Calculated properties

With PBE0, we obtain for the indium–carbon complex (InHf–CO) in m-HfO2 (remark: the host may rearrange around C_O–In_Hf(+5)) a charge-state transition level (+5/+3) referenced to the VBM of 2.71 eV.